Calculated properties

Crystal, Symmetry, Theory, Result
FeNaPO4, Pna21, r2SCAN+U, lowest optical phonon frequency 61 1/cm
V3SbO10, P4/n, r2SCAN+rVV10, lowest optical phonon frequency -189 1/cm; highest Γ-point phonon frequency including LO–TO splitting 982 1/cm
Ga11Sr4Ge12, Pm-3n, r²SCAN, lowest optical phonon frequency 23 1/cm; highest zone-centre vibrational wavenumber excluding the longitudinal-optical (LO) shift 249 1/cm; frequency of Sr vibrating in phase with its periodic images 59 1/cm
LiBiTe2, Fdd2, r2SCAN+rVV10, lowest optical phonon frequency 37 1/cm; highest Γ-point phonon frequency including LO–TO splitting 225 1/cm
scheelite-type HfSiO4, -, r²SCAN, lowest optical phonon frequency 151 1/cm; negative-permittivity bandwidth in the 770–1250 cm⁻¹ range 55 1/cm
Be11Si7O22N2, P1, r²SCAN, lowest optical phonon frequency 163 1/cm; negative-permittivity bandwidth in the 770–1250 cm⁻¹ range 98 1/cm
Pb2CsI5, Cmmm, r2SCAN+rVV10, lowest optical phonon frequency 13 1/cm; highest Γ-point phonon frequency including LO–TO splitting 132 1/cm; frequency of Cs vibrating in phase with its periodic images 28 1/cm
Nb2NiO6, P42/mnm, r2SCAN+U, lowest optical phonon frequency -101 1/cm
IrSc2Ba3O9, P-3m1, r²SCAN, lowest optical phonon frequency 64 1/cm
Na4MgFe3(PO4)4, P-1, r2SCAN+U, lowest optical phonon frequency 61 1/cm
Na3CaFe2P3O12, C2/c, r2SCAN+U, lowest optical phonon frequency 77 1/cm
La2SrSi2O8, R-3m, r2SCAN+rVV10, lowest optical phonon frequency -71 1/cm; highest Γ-point phonon frequency including LO–TO splitting 1052 1/cm